Computed values

When gaseous HfCl3(O2CH)⁺ (doublet, cation of: trichloro(formato)hafnium) is calculated with ωB97X-D3(BJ), the zero-point vibrational energy is 0.751 eV, the min. harmonic vib. freq. is 50 1/cm and the ω_max (harmonic) is 3172 1/cm. We ran harmonic transition-state theory on RPBE//rev-vdW-DF2 on the reaction MoO(PhMe)* → MoO* + PhMe* on Mo(110) (remark: the saddle has no imaginary mode on a rigid slab) and found that its decadic logarithm of the forward rate coefficient in s⁻¹ at 200 °C is 4.0, its decadic logarithm of the forward rate coefficient in s⁻¹ at 300 °C is 5.6, its decadic logarithm of the forward rate coefficient in s⁻¹ at 400 °C is 6.7 and its log₁₀(k_−1/s⁻¹), reverse step, per site with θ = 1 for each reacting adsorbate, T = 300 °C is 6.7. We ran RPBE//rev-vdW-DF2 on the decomposition of chemisorbed or physisorbed Ti(NH2)F to surface-bound Ti(NH2) and F on N/Ti-terminated TiN(100) and found that its forward barrier E_a,fwd, referenced to the adsorbed reactant is 1.62 eV. When the reaction TiCl4* + H* → TiCl3* + HCl* on Al-terminated γ-TiAl(110) is calculated with optB88-vdW//rev-vdW-DF2 (remark: this method puts whole depositions too far uphill), the reaction energy relative to isolated adsorbed species, without coadsorbate interactions is 2.16 eV. When NH2 adsorbed on Rh(111) precovered with 9.9 O per nm² (1.01 nm² cell) is calculated with rev-vdW-DF2 (remark: this method missed its lab check on clean surfaces; the layer rearranges into a higher form than its reference, and a lower one may exist; the search may have missed a lower arrangement of the layer), the ΔE_f [NH3(g)/H2(g) reference] is 0.21 eV and the ΔE_ads relative to the clean surface (positive = weaker adsorption) is 0.70 eV. When the Σ57 (871)[-111] symmetric tilt grain boundary in fcc Ir is calculated with PBEsol (remark: the same calculation in r2SCAN missed its lab check), the excess energy of the grain boundary per unit area is 1.741 J m-2. We ran r2SCAN ΔSCF on an In atom (neighbours O at 2.12, 2.13, 2.16, 2.21, 2.33 and 2.52 Å; nearest metal Zn at 3.05 Å) in amorphous InGaZnO4 (defect-free, quenched sample 6) (remark: not checked against measurements; a learned potential made the glass) and found that its In 3d core-level shift (CLS) from the mean In binding energy in the pristine film is 0.33 eV. When the gas-phase dissociation YFCl2 → YFCl + Cl is calculated with r2SCAN-D4//ωB97X-D3(BJ) (remark: not checked against measurements), the bond dissociation energy at 0 K is 5.29 eV. When an unsupported 7-cation-layer (010) slab cleaved from ferroelectric o-ZrO2 (Pca21) (polar axis [001], no adsorbates) is calculated with HSE06 on r2SCAN+rVV10 geometries (remark: this method missed its lab check; the k-mesh can miss a band edge), the IE from the bulk valence band edge (higher-E_vac face) is 8.44 eV and the ionization energy from the bulk VBM at the surface with the lower vacuum level is 8.32 eV. When an unsupported 2-cation-layer (111) slab cleaved from ferroelectric o-Hf0.5Zr0.5O2 (Pca21) (polarized along c, alternating planes of hafnium and zirconium, 4 oxygen per 45 Å² of each face exchanged for 2 fluorine apiece) is calculated with HSE06 on r2SCAN+rVV10 geometries (remark: not checked against measurements; includes the effect of the field from its faces' net charge; it may have no barrier to the lower form; only metastable), the area-normalized excess energy ΔE/2A (average of both faces, relative to the crystal and free HF and H2O at 0 K) is -0.680 J m-2, the E_form referenced to monoclinic P21/c bulk and free molecular HF and H2O at 0 K is -415.0 meV per cation and the reaction energy ΔE_r of the pristine film with HF, releasing H2O, per O replaced by 2 F (negative if favourable) is -1.321 eV. When Y/Nb co-doped tetragonal HfO2 (P42/nmc) with 3.12% Y and 3.12% Nb on the cation sites (fully relaxed, single Hf30YNbO64 SQS) is calculated with r2SCAN+rVV10, the Y effective coordination number is 7.7, the average bond length of Y is 2.295 Å, the Hf effective coordination number is 6.6, the average bond length of Hf is 2.137 Å, the Nb effective coordination number is 4.2 and the average bond length of Nb is 1.916 Å. We ran B3LYP-D4/C-PCM with no outer waters on [Sc(NH3)(OH)(H2O)4]²⁺ dissolved in water (octahedral coordination, spin singlet) and found that its d(O–H) of the most positively charged hydrogen is 0.971 Å, its zero-point energy is 382.2 kJ mol⁻¹ and its scandium coordination number (CN) is 6. We ran transition-state theory on r2SCAN+rVV10 on the reaction Si-H* + Ru(tmm)(CO)3 → Si-Ru(CO)3(tmm·H)* (Ru(tmm)(CO)3 = tricarbonyl(trimethylenemethane)ruthenium) on α-cristobalite SiO2(101) with 4.9 Si-H per nm² (1.63 nm² cell, gas at 10 Pa) (remark: this method missed its lab check on sticking probabilities; with estimated vibrations) and found that its log10 of the net turnover frequency in s⁻¹ at 150 °C, neglecting competing reactions is -25.3, its log10 of the net turnover frequency in s⁻¹ at 250 °C, neglecting competing reactions is -20.3, its log10 of the net turnover frequency in s⁻¹ at 350 °C, neglecting competing reactions is -16.9 and its log10 of the net turnover frequency in s⁻¹ at 450 °C, neglecting competing reactions is -14.4. We ran HSE06//r2SCAN+rVV10 on initially clean diamond(100)-(2×1) with symmetric dimers after adsorption of 15.8 F atoms per nm² (1.01 nm^2 surface supercell) (remark: r2SCAN+rVV10 missed its lab check on level shifts; r2SCAN+rVV10's magnetism here may be an artefact) and found that its ΔE_vac vs. the unmodified surface (referenced to the potential deep in the slab) is 1.71 eV. We ran r2SCAN-D4//ωB97X-D3(BJ) on the gas-phase ion-pair formation e⁻ + SnH2Me2 → SnHMe2⁺ + H⁻ + e⁻ (remark: not checked against measurements) and found that its 0 K thermochemical threshold energy is 9.21 eV. We ran r2SCAN + transition-state theory on H at an interstitial site in amorphous Ga-Zn oxide (Ga:Zn = 1:2 at. ratio) (independent structural model 6 with 156 atoms) (remark: a learned potential made the glass; the activation energy is too high, to judge by measurements; a lower path may be missing) and found that its effective activation energy of defect diffusion, charge state +1, 100 to 400 °C is 1.17 eV and its log10 D_0 (cm²/s), q = +1, 100–400 °C is -0.5. When gaseous PtCl4⁺ (rearranged, cation of: platinum tetrachloride) is calculated with ωB97M-V//ωB97X-D3(BJ) (remark: a ground state's spin is unsure), the spin multiplicity of the ground state is 2. We ran ωB97X-D3(BJ) on gaseous Mg(OH)⁺ (singlet, cation of: hydroxomagnesium) and found that its net atomic charge of magnesium in the Hirshfeld scheme is 1.30 e and its Hirshfeld charge of the hydroxo ligand is -0.30 e. We ran r2SCAN-D4//ωB97X-D3(BJ) on the gas-phase ion-pair formation e⁻ + LaO(OH) → La(OH)⁺ + O⁻ + e⁻ (remark: not checked against measurements) and found that its 0 K thermochemical threshold energy is 11.12 eV. We ran r²SCAN on the bcc Mo(110)/O (45.2 at./nm²)/fcc Cu(111) stack (sequence from the lowest layer up, 11:14 near-coincidence of surface cells, strains within 1.7%, 4° rotation between one crystal's close-packed rows and the next's) (remark: an idealized interface; a lower structure may exist) and found that its q_Bader(O), interlayer average is -1.08 e, its shortest O-Cu contact is 1.90 Å and its shortest O-Mo contact is 1.76 Å. When the gas-phase dissociative ionization e⁻ + GeHBr → GeH⁺ + Br + 2 e⁻ is calculated with B2GP-PLYP-D3(BJ)//ωB97X-D3(BJ) (remark: not checked against measurements), the 0 K thermochemical threshold energy is 11.18 eV. When an O atom (bonded to 4 Zn; 3.39 Å from the defect) at an O vacancy (charge 0; the missing O was bonded to 1 In and 4 Zn; nearest metals Zn at 1.7 Å, Zn at 1.7 Å, In at 2.3 Å, Zn at 2.3 Å and Zn at 2.4 Å) in non-crystalline In-Zn oxide of metal composition In:Zn = 1:5 is calculated with r²SCAN (remark: such values missed their lab check; a learned potential made the glass; it may ionize in a larger cell), the C_Q(¹⁷O) is -2.86 MHz and the quadrupole asymmetry parameter η is 0.37. We ran HSE06 on a gallium dangling bond back-bonded to three nitrogen atoms near the interface of Si3N4 on polar Al0.25Ga0.75N faces (0.6 Å into the Al0.25Ga0.75N from interface 1, the metal face, (0001), of Al0.25Ga0.75N against Si3N4, total charge 0, reaction: Ga• + H2O → Ga-OH + H) (remark: one path at one site in one model; the bonds that change differ from those named; a higher saddle may be missing; the products have a lower arrangement; not checked against measurements) and found that its energy of the transition state relative to the final state is 0.79 eV. We ran HSE06 on r2SCAN geometries on a Zn atom (bonded to 4 O; 2.35 Å from the defect) at an O vacancy holding two H (charge +2; as one H on metal and a hydroxyl; the missing O was bonded to 2 Ga and 1 Zn; nearest metals Ga at 1.4 Å, Zn at 1.9 Å, Ga at 2.3 Å, Zn at 3.6 Å and Zn at 3.6 Å) in amorphous Ga-Zn oxide (Ga:Zn = 1:5) (remark: such values missed their lab check; a learned potential made the glass; includes a lasting rearrangement of the glass) and found that its ⁶⁷Zn NMR quadrupolar coupling parameter C_Q is -17.2 MHz.